Calculated properties

1. RbKGeF6 (P312, no. 149): GGA-PBEsol lowest zone-center optical phonon frequency (negative if imaginary) -37.45 cm^-1, orientationally averaged electronic relative permittivity ε_r,∞ 1.855, orientationally averaged refractive index in the long-wavelength limit 1.362, birefringence n_∥ − n_⊥ relative to the optic axis -0.022
2. CoPd (Pmma), at 20 GPa: PBEsol+DMFT largest long-lived d-shell local moment in the paramagnetic state 1.439 Bohr magnetons, largest instantaneous d-electron local moment 1.821 Bohr magnetons, quasiparticle mass enhancement 3.534
3. FeGa2Al6 (P-62m, no. 189), spins up-up-down: GGA-PBEsol DOS within ~0.4 eV of E_F 0.340 states/eV per atom, spin polarization near the Fermi level 0.10 %, largest local magnetic moment (spin contribution) 0.469 Bohr magnetons, energy referenced to the calculation started from parallel spins -2.967 meV per Fe atom
4. Y2Pt3PdAl2 (P3m1, no. 156), -1.5% uniaxial strain along [0001], other dimensions held: GGA-PBEsol DOS within ~0.2 eV of E_F 0.523 states/eV per atom, E_strained − E_unstrained 2.465 meV/atom, uniaxial stress (+ tensile, − compressive) -3.003 GPa